First-principles data

Compound  Symmetry  Functional  Mean Ca-site bond distance (CN = 4) [Å]
Ba3Ca2As4  C2/m  r2SCAN  2.900